Calculated properties

Calculations on CoFe7 (Fm-3m) with DFT (r2SCAN) (remark: doubtful: the cell is unstable against strain in DFT) yield a C$_{11}$ of 30.83 GPa, a C$_{12}$ of 248.1 GPa and a C$_{44}$ of -17.74 GPa.

Calculations on Ca$_{2}$MgHgBi$_{4}$ (I-4m2) with MACE-MPA-0 (machine-learned potential) yield a mean atomic volume of 30.1 Å^3/atom.

Calculations on Na$_{2}$BeGeAs$_{2}$ (P3m1) with AK13 yield an imaginary part of the refractive index at 193 nm of 2.311, a static refractive index n(0) averaged over directions of 2.665 and a double refraction (n$_{e}$ − n$_{o}$) of -0.821.

With DFT (LDA), we obtain for Cr$_{2}$OSBr$_{2}$ (Pmmn) (at 1.5 gigapascals) a net magnetic moment μ of 1.00 μB/atom.

With DFT (LDA), we obtain for TiRhCoCu (Pmmm) a mean density of states in a window of roughly ±0.2 eV centred on E$_{F}$ of 0.845 states/eV per atom, a mean magnitude of the group velocity on the Fermi surface of 2.347 10⁵ m/s, a spin polarisation near the Fermi level of -61.37 %, a largest local spin magnetic moment μ$_{spin}$ of 0.583 μ_B, a magnetocrystalline anisotropy energy (MAE, easy axis positive) of 0.029 meV per atom and a uniaxial magnetocrystalline anisotropy constant K$_{u}$ (positive for easy axis) of 0.378 MJ/m³.

Calculations on scheelite-type calcium selenate with AM05 yield a calculated E$_{g}$ of 3.63 eV.

With PET-OMAD-S (machine-learned potential), we obtain for In$_{3}$P$_{2}$As (I-4m2) a mean atomic volume of 26.3 Å^3/atom.

With DFT (r2SCAN), we obtain for calcium pyroniobate (C2/m) a shortest bond length from O to its first coordination sphere of 1.833 angstrom and a longest O bond length in the first coordination shell of 1.917 angstrom.

Calculations on GaNbF$_{8}$ (Cmmm) with DFT (LDA) (remark: doubtful: it includes the strain energy of another functional's geometry) yield an E$_{form}$ of -3.00 eV atom⁻¹.

Calculations on Au2GaAsSe4 (I-4) with PET-OMat-S (machine-learned potential) yield a mean atomic volume of 26.9 Å^3/atom.

Calculations on HgGa2O2Se2 (P1) with SevenNet-l3i5 (machine-learned potential) yield an E$_{form}$ of -0.89 eV atom⁻¹.

With r2SCAN50, we obtain for MgHgSn$_{2}$As$_{4}$ (I-4) a calculated E$_{g}$ of 2.64 eV.

Calculations on InGaO$_{3}$ (Cmc2$_{1}$) (+2% biaxial strain in (010), no Poisson relaxation) with rev-vdW-DF2 yield a reciprocal of the direction-averaged inverse hole effective mass of 1.670 mₑ, a strain energy of 8.052 meV per atom and an average in-plane normal stress (+ tensile, − compressive) of 5.257 GPa.

With DFT (r2SCAN), we obtain for V$_{2}$W$_{2}$C$_{3}$ (C2/m) a W-site bond length averaged over the 4 nearest neighbours of 2.115 angstrom.

Calculations on ScVB2O6 (R-3) with hybrid DFT (HSE06) yield a largest local spin magnetic moment μ$_{spin}$ of 1.588 μ_B.

With PET-OMAD-S (machine-learned potential), we obtain for Pb$_{4}$SnS$_{5}$ (R-3m) an E$_{form}$ of -0.53 eV atom⁻¹.